Calculated properties

TiSn2O6 (space group P42/mnm), N substituting for O (site 2 of 2), 1 in 24 by r²SCAN -> cell length a 4.712 Å, cell parameter along the c axis 9.408 Å, average distance from the dopant site to its 3 nearest neighbors 2.085 Å, atomic volume change ΔΩ/Ω_0 0.610 %
CrMn2C (space group Cmcm) by PBEsol -> cell volume per atom 9.0 Å^3/atom
Ge3Se4 (space group C2/m), (110) surface plane, slab thickness = 10.7 Å by PBEsol -> surface energy per unit area 0.28 J/m²
Sc3Zr (space group C2/m), Nb-for-Sc substitution (site 1 of 3), sublattice concentration 1/24 by r²SCAN -> energy of substitution 0.25 eV
Ti3CAs (space group Cmcm) by PET-MAD-S 1.6 (machine-learned potential) -> B_0 145 GPa
Ba2VS4 (space group I4/mmm), (100) surface, 11.5 Å film by HSE06 (remark: doubtful: it includes the strain energy of another functional's geometry) -> surface energy per unit area 0.35 J/m²
SrCu3Ge2 (space group P63/mmc), neutral Cu vacancy (7-fold site), 36-atom cell, from the pure elements by r²SCAN -> energy of formation 0.69 eV
Ba3W2O9 (space group R-3c), Zn substituting for W, 1 in 4 by PBE0 (remark: doubtful: the run may have ended in a false, metastable or unconverged electronic or spin state) -> calculated largest energy gap near the Fermi level 2.220 eV, calculated gap between the highest occupied and lowest unoccupied levels 0.000 eV